When gaseous PN (name: phosphorus mononitride) is calculated with ωB97M-V//ωB97X-D3(BJ), the IE_v is 11.86 eV.
We ran ωB97M-V//ωB97X-D3(BJ) on gaseous TeCl(OMe) (name: chloro(methoxo)tellurium) and found that its cation energy change on optimisation from the neutral molecule's geometry is -0.24 eV and its ΔE_relax (anion, neutral geometry → anion geometry) is -1.39 eV.
When Bi on the In site in c-In2O3 (at the 24d position, 6 × O at ⟨d⟩ = 2.19 Å) is calculated with G0W0 from r2SCAN + r2SCAN relaxation energies (remark: spin-orbit coupling matters here, and is left out; the host's gap may be too narrow; not converged with the cell's size; not checked against measurements), the charge-state transition level (2+/1+) referenced to the VBM is 1.64 eV and the charge-state transition level (1+/0) referenced to the VBM is 1.92 eV.
When a surface Si atom (bonded to 3 O, and to C of the adsorbate; 1.2 Å below the adsorbate-free surface's top heavy atom) beside reacted C2H2 (inserted into a surface Si-O bond) on non-crystalline SiO2 carrying 4.1 OH per nm² of surface (surface concentration Γ = 0.69 nm⁻²) is calculated with r2SCAN ΔSCF on r2SCAN+rVV10 geometries (remark: its lab check passed, but had no case like this; one small patch, and a learned potential made the glass; the surface is metastable, as it has a lower form; other products may be lower), the BE(Si 2p3/2) relative to E_vac of the surface prior to adsorption (single-line experimental calibration) is 108.31 eV, the Si 2p3/2 core-level shift with respect to the substrate line is -0.55 eV, the initial-state contribution to the substrate-referenced silicon 2p3/2 binding-energy shift is -0.54 eV and the final-state term of ΔEB(Si 2p3/2) relative to the substrate peak is -0.01 eV.
We ran DD-PBE0 on HSE06 geometries on an oxygen divacancy (Vac_O–Vac_O) in hexagonal La2O3 (P-3m1) (charge +1, spin 1/2, on the O site with 6 La at a mean 2.73 Å and the O site with 4 La at a mean 2.39 Å, about Cs symmetry, nucleus: La with 6 O at 2.35 to 2.71 Å, with the most spin) and found that its Voronoi spin population of the atom is 0.166 electrons.
We ran r2SCAN on an O atom (bonded to 1 In, 1 Ga and 2 Zn; 3.08 Å from the defect) at an O vacancy holding one H (charge -1; as H on metal; the missing O was bonded to 4 In; nearest metals Ga at 1.7 Å, In at 1.7 Å, In at 1.8 Å, In at 3.2 Å and Zn at 3.6 Å) in amorphous In-Ga-Zn oxide (In:Ga:Zn = 4:1:1) (remark: such values missed their lab check; a learned potential made the glass; it may ionize in a larger cell; metals trap two of the electrons, and in HSE06 such forms are almost never as stable as charge +1) and found that its ¹⁷O quadrupole coupling C_Q (eQV_zz/h) is 2.89 MHz and its quadrupolar asymmetry parameter ηQ is 0.62.
When Ti in place of Zr at the 180° domain wall on (010) in polar orthorhombic (Pca21) ZrO2 (with the tetragonal pattern kept and the polar layers in register, charge 0, defect at (0, 0, 0) of the non-polar parent's cell, one defect per 54 Å² of wall, wall moving with oxygen staying in its cation tetrahedron) is calculated with HSE06 on r2SCAN+rVV10 geometries (remark: not checked against measurements), the overall energy barrier for the domain wall to pass the defect, easier direction is 0.262 eV, the overall migration barrier of the domain wall past the defect in the harder direction is 0.265 eV and the activation energy for motion of an equal area of pristine domain wall is 0.041 eV.
We ran optB88-vdW//r2SCAN+rVV10 on methoxo(methyl)bis(methylcyclopentadienyl)hafnium adsorbed on a full inhibitor layer of bis(dimethylamino)dimethylsilane (bound by SiMe2(NMe2)2 → SiC4H12N* + C2H6N*; 1.3 per nm²), less one molecule per cell, on clean W(110) surface (1.48 nm² surface unit cell) (remark: not checked against measurements) and found that its energy of molecular adsorption, with negative values meaning bound is -1.45 eV.
When gaseous MoOCl3 (name: trichlorooxomolybdenum) is calculated with ωB97M-V//ωB97X-D3(BJ), the cation energy change on optimisation from the neutral molecule's geometry is -0.38 eV and the ΔE_relax (anion, neutral geometry → anion geometry) is -0.54 eV.
We ran rev-vdW-DF2 on the reaction Si(CH3)2(OC(CF3)(CHC(CF3)(O)))* → Si(CH3)(OC(CF3)(CHC(CF3)(O)))* + CH3* on Ru(0001) (remark: not checked against measurements) and found that its ΔE of reaction with adsorbates at infinite separation is -0.44 eV.
When the gas-phase dissociative ionization e⁻ + OsBr3 → OsBr2 + Br⁺ + 2 e⁻ is calculated with ωB97M-V//ωB97X-D3(BJ) (remark: not checked against measurements), the thermochemical onset at 0 K is 14.04 eV.
When t-phase HfO2 (P42/nmc) with 18.8% Dy (cation-site basis) and 4.69% compensating O vacancies (O-site basis) (fully relaxed, single Hf26Dy6O61 SQS) is calculated with LDA (remark: not checked against measurements; the tetragonal cell is distorted, and is tetragonal only on average; nearer to cubic than to tetragonal), the average high-frequency dielectric constant ε∞ is 5.03.
When Cl-doped amorphous In-Zn-O (one Cl_O, In:Zn = 1:3) (on a fourfold-coordinated O site with Zn (1.95, 1.98, 2.01 Å) and In (2.22 Å) neighbors in the pristine host) is calculated with r2SCAN (remark: a learned potential made the glass; not checked against measurements; one site in one model; in a larger cell the conduction band may take its electrons), the charge-state transition level (1+/1-) under the CBM is -1.70 eV.
When the reaction N-H* + SiMe3(NMe2) → N-SiMe3* + HNMe2 (SiMe3(NMe2) = (dimethylamino)trimethylsilane) on β-Si3N4(0001) with 6.0 Si-H and 6.0 NH per nm² (1.50 nm² cell, gas at 10 Pa) is calculated with transition-state theory on rev-vdW-DF2//r2SCAN+rVV10 (remark: this method missed its lab check on sticking probabilities), the log10 of the rate constant from the adsorbed state in s⁻¹ at 250 °C is -12.1.
When the abstraction reaction Al(CH3)3 + H → Al(CH2)(CH3)2 + H2 in the gas phase is calculated with PW6B95-D3(BJ)//ωB97X-D3(BJ), the enthalpy of reaction at 298 K is -22.0 kJ/mol.
We ran r2SCAN-D4/SMD//B3LYP-D4 with 12 explicit outer waters on the aqueous complex-formation reaction Cu(H2O)4⁺ + C7H5N2⁻ = Cu(C7H6N2)(OH)⁰ + 3 H2O (ligand, in any protonation state: benzimidazole) (remark: the same calculation in ωB97M-V/SMD missed its lab check; the method's mean absolute error on like measurements is 1.9 log units) and found that its common logarithm of the equilibrium binding constant at 25 °C is 10.6.
We ran rev-vdW-DF2 on the band of the antisymmetric Ge-H stretch of GeH3 bonded to Ge (2 modes per cell) at the reacting site after the step GeH4(g) → GeH3* + H* (at the two atoms of one dimer (bare Si and bare Ge)) on Si(001)-2×1 with all other surface sites capped by H (2.4 nm² supercell) (remark: the product may have lower forms) and found that its intensity-weighted ⟨ν̃_harm⟩ is 2064 1/cm.
When the gas-phase reaction BiCl2(OiPr) → BiCl2 + OiPr is calculated with r2SCAN-D4//PBE0-D3(BJ) (remark: not checked against measurements), the bond dissociation energy at 298 K (as an enthalpy) is 249.0 kJ/mol.
We ran ωB97M-V//ωB97X-D3(BJ) on the gas-phase dissociation HfCl2(OMe)⁺ → HfCl(OMe)⁺ + Cl (remark: not checked against measurements) and found that its dissociation energy at 0 K is 4.88 eV.
We ran harmonic transition-state theory on rev-vdW-DF2 on breakdown of CH3CC already adsorbed on Si-terminated Mo3Si(110) into CH3C* and adsorbed C (remark: this method missed its lab check on barriers) and found that its decadic logarithm of the forward rate coefficient in s⁻¹ at 200 °C is -2.8, its decadic logarithm of the forward rate coefficient in s⁻¹ at 300 °C is 0.0, its decadic logarithm of the forward rate coefficient in s⁻¹ at 400 °C is 2.0 and its log10 of the backward rate constant in site⁻¹ s⁻¹ at 300 °C and unit coverages is 7.1.
When the gas-phase reaction AuF → Au + F is calculated with a collision-limit estimate on ωB97M(2)//PBE0-D3(BJ) (remark: not checked against measurements), the log10(k∞,max/s⁻¹) at 200 °C is -17.4, the log10(k∞,max/s⁻¹) at 300 °C is -11.8 and the log10(k∞,max/s⁻¹) at 400 °C is -7.8.
We ran PBEsol on monoclinic (P21/c) HfO2 with La on 3.12% of the cation sites and Ta on 3.12% of the cation sites (stress-free, one quasi-random Hf30LaTaO64 cell) (remark: not checked against measurements) and found that its average high-frequency dielectric constant ε∞ is 4.99.
When the gas-phase reaction CH3CH2SH + Si(OCH3)(OSiH3)3 → Si(OH)(OSiH3)3 + CH3CH2SCH3 (second reactant: a molecular model of a methoxy group; surface modeled: silica) is calculated with ωB97M-V//ωB97X-D3(BJ) (remark: not checked against measurements), the enthalpy of reaction at 298 K is -43.6 kJ/mol, the Gibbs free energy of reaction at 100 °C and 1 bar is -43.9 kJ/mol, the Gibbs free energy of reaction at 200 °C and 1 bar is -44.5 kJ/mol, the Gibbs free energy of reaction at 300 °C and 1 bar is -45.3 kJ/mol and the Gibbs free energy of reaction at 400 °C and 1 bar is -46.2 kJ/mol.
We ran r2SCAN ΔSCF on the nearest metal to an H on metal at interstitial H (charge -1) in amorphous In-Ga-Zn oxide (In:Ga:Zn = 2:2:1) (remark: not checked against measurements; a learned potential made the glass; some sites aren't minima in HSE06; some sites include a lasting rearrangement of the glass; most sites probably have a lower form) and found that its 1σ of the In 3d CLS (N = 15 sites with In as that atom) is 0.25 eV.
When a Zn atom (bonded to 4 O; 2.80 Å from the defect) at interstitial H (charge -1; as a hydroxyl; nearest metals Ga at 2.4 Å, Zn at 2.7 Å, Ga at 2.8 Å, Zn at 2.8 Å and Zn at 3.0 Å) in amorphous indium gallium zinc oxide with an atomic ratio of In:Ga:Zn = 3:1:1 is calculated with r2SCAN (remark: such values missed their lab check; a learned potential made the glass; it may ionize in a larger cell; metals trap two of the electrons, and in HSE06 such forms are almost never as stable as charge +1; includes a lasting rearrangement of the glass), the ⁶⁷Zn quadrupole coupling C_Q (eQV_zz/h) is -25.9 MHz and the quadrupolar asymmetry parameter ηQ is 0.65.
When substrate-free 1L 2H-WS2 with one Sn adatom is calculated with HSE06 (remark: not checked against measurements), the binding energy of the free neutral atom to the sheet (positive if bound) is 0.61 eV.
We ran r2SCAN on wurtzite Al0.67Sc0.33N alloyed with Zn and Ti at 8.33% and 8.33% of the cation sites, respectively (single-domain, fully relaxed Al24Sc16Ti4Zn4N48 supercell, one special quasi-random structure) (remark: the same calculation in r2SCAN+rVV10 missed its lab check; uncertain, as one strain is very soft) and found that its d31 is -12.0 pm/V and its d15 is -2.0 pm/V.
When an O atom (bonded to 2 Ga and 1 Zn; 2.80 Å from the defect) at an O vacancy holding one H (charge -1; as H on metal; the missing O was bonded to 3 Ga; nearest metals Ga at 1.3 Å, Ga at 2.0 Å, Ga at 2.4 Å, Ga at 3.0 Å and Ga at 3.5 Å) in a-GaZnO (Ga:Zn = 5:1) is calculated with r2SCAN (remark: not checked against measurements; a learned potential made the glass; metals trap two of the electrons, and in HSE06 such forms are almost never as stable as charge +1; without the cell's charged background, about 0.2 eV higher per unit of positive charge; with the core hole its sign may differ), the initial-state contribution to the O 1s binding energy shift from the average over O atoms in the defect-free film is -0.24 eV and the ΔEB(O 1s, initial state) with respect to the same site in the defect-free cell is -0.13 eV.
When a Zn atom (bonded to 4 O; 2.48 Å from the defect) at interstitial H (charge -1; as a hydroxyl; nearest metals Zn at 2.5 Å, Ga at 2.6 Å, Zn at 2.6 Å, Zn at 2.6 Å and In at 2.7 Å) in amorphous In-Ga-Zn oxide (In:Ga:Zn = 3:1:2) is calculated with LAK on r2SCAN geometries (remark: such values missed their lab check; a learned potential made the glass; it may ionize in a larger cell; metals trap two of the electrons, and in HSE06 such forms are almost never as stable as charge +1; includes a lasting rearrangement of the glass), the ⁶⁷Zn quadrupole coupling C_Q (eQV_zz/h) is -25.8 MHz.
We ran r2SCAN+rVV10 on bare InAs(110) with adsorbed AlMe2Cl (molecularly adsorbed at 0.64 per nm²) (remark: this method missed its lab check; counts from the monomer, though the vapour can be largely dimers) and found that its ΔE_ads (negative means binding) is -1.64 eV.
We ran harmonic transition-state theory on r2SCAN+rVV10//rev-vdW-DF2 on acac loss from adsorbed SiCl3OC(CH3)(CHC(CH3)(O)), giving acac* + SiCl3*, on Co/Si-terminated CoSi(100) (acac: acetylacetonate) (remark: the same calculation in rev-vdW-DF2 missed its lab check on barriers; only an estimate, as no saddle converged; the slab's lower magnetic state isn't used) and found that its log10 of the backward rate constant in site⁻¹ s⁻¹ at 300 °C and unit coverages is 0.3 and its log10 γ at 300 °C, γ = reaction probability per gas-surface collision is 0.0.
When an adlayer of MoCp on Si-terminated hexagonal MoSi2(10-11) (1.78 nm² surface supercell) is calculated with optB88-vdW//rev-vdW-DF2 (remark: not checked against measurements; at best metastable in rev-vdW-DF2; lies above a mixture of thinner and denser layers in rev-vdW-DF2), the average formation energy per adsorbed species at 2.2 per square nanometre, referred to solid molybdenum and the gases CH4 and H2 is 4.41 eV.